r2SCAN run on InGaN2 (space group Pmc21) finished: energy of formation = -0.34 eV/atom
r2SCAN run on NdZnSbO (space group P4/nmm, tetragonal) finished: energy of formation = -1.86 eV/atom
r2SCAN run on Hf3Pb2N2 (space group P63/mmc, hexagonal) finished: energy of formation = -1.02 eV/atom
HSEsol run on Mg4B6O13 (space group I-43m, cubic) finished: energy of formation = -2.77 eV/atom
r2SCAN run on Ba2Si2Se (space group C2/c) finished: energy of formation = -1.09 eV/atom
r2SCAN run on Hf9Si8N16 (space group C2/m, monoclinic) finished: energy of formation = -1.38 eV/atom
r2SCAN run on YScMg7Sn (space group P4/mmm) finished: energy of formation = -0.15 eV/atom
PBEsol run on Nb5O4 (space group I4/m, tetragonal) finished: energy of formation = -1.55 eV/atom
r2SCAN run on LiSc7Ta4WC9F6 (space group Cm, monoclinic) finished: energy of formation = -1.78 eV/atom
r2SCAN run on Sc5Mg2Hf2Ga4B16 (space group P-6m2, hexagonal) finished: energy of formation = -0.71 eV/atom
r2SCAN run on Ta48MnSi15 (space group P1) finished: energy of formation = -0.41 eV/atom
r2SCAN run on Ta9Au2 (space group P4/nmm, tetragonal) finished: energy of formation = -0.05 eV/atom